A neutral chromium vacancy defect (Vac_Cr) in HgCrF6 (R-3, No. 148) (32-atom cell) was studied in r2SCAN+rVV10, where its M_tot per cell equals 2 μ_B and its max. atomic spin moment m_s equals 0.980 μ_B. A neutral selenium vacancy defect (Vac_Se) (next to 3 Cr) in Cr3GaTiSe8 (R3m, No. 160) (26-atom cell) was studied in r2SCAN+rVV10, where its M_tot per cell equals 19.92 μ_B and its max. atomic spin moment m_s equals 3.387 μ_B. An oxygen atom occupying a fluorine lattice site (O_F) (1-fold site) in PdF4 (Fdd2, No. 43) (3.12% O) was studied in PBEsol, where its M_tot per cell equals 1 μ_B and its max. atomic spin moment m_s equals 0.812 μ_B. A cadmium atom occupying a thallium lattice site (Cd_Tl) (next to 3 F and 3 O) in Tl3TeO3F3 (R3, No. 146) (1 in 9) was studied in LDA, where its M_tot per cell equals 0.999 μ_B and its max. atomic spin moment m_s equals 0.176 μ_B. Within PBEsol, a rhenium-on-tin substitution in stannite SnZnCu2Se4 (1/5 substitution) (remark: doubtful: the moment doesn't fit the electron count, so bands are partly filled on this k-mesh) is found to have a M_tot per cell of 1.242 μ_B and a max. atomic spin moment m_s of 0.588 μ_B. Within r2SCAN, a rhodium atom occupying a strontium lattice site (Rh_Sr) in cubic perovskite SrSiO3 (1 in 8) is found to have a M_tot per cell of 3 μ_B and a max. atomic spin moment m_s of 2.414 μ_B. A carbon atom occupying an oxygen lattice site (C_O) (4-fold site) in Ca2Ga2O5 (Ima2, No. 46) (1 in 20) was studied in r2SCAN, where its M_tot per cell equals 2 μ_B. Within r2SCAN, Fe substituting for Si (site 2 of 2) in SiO2 (P212121) (1 in 8) is found to have a M_tot per cell of 4 μ_B and a max. atomic spin moment m_s of 3.093 μ_B. Within vdW-DF2, the neutral phosphorus self-interstitial (P_i) in SrP4 (P2_1/c, No. 14) (30-atom cell) (remark: doubtful: the moment doesn't fit the electron count, so bands are partly filled on this k-mesh) is found to have a M_tot per cell of 0.618 μ_B and a max. atomic spin moment m_s of 0.091 μ_B. Within r2SCAN, Ag substituting for Y in A-type Y2O3 (P-3m1) (1 in 12) is found to have a M_tot per cell of 2.001 μ_B and a max. atomic spin moment m_s of 0.599 μ_B. Within PBEsol, a gallium atom occupying a zinc lattice site (Ga_Zn) in La2ZnPtO6 (C2/m, No. 12) (1 in 4) (remark: doubtful: the moment doesn't fit the electron count, so bands are partly filled on this k-mesh) is found to have a M_tot per cell of 0.549 μ_B and a max. atomic spin moment m_s of 0.125 μ_B. Within r2SCAN+rVV10, CaMn2I6 (C2/m) is found to have a M_tot per cell of 30 μ_B and a max. atomic spin moment m_s of 4.647 μ_B.